[r²SCAN+rVV10] a free-standing (0001) film of 4 cation layers cut from hexagonal (P-3m1) La2O3, indexed on a 3.9 × 3.9 × 6.1 Å cell, 2×2 cell, with 3 HF taken up on each face per 53 Å² cell (remark: not checked against measurements; the film left that phase as it relaxed, and what it became depends on the search; the phase may yet survive in DFT): average bond length d_avg in cation layer 1 from the surface (mean of both sides of the slab) = 2.473 Å, average bond length d_avg in cation layer 2 from the surface (mean of both sides of the slab) = 2.434 Å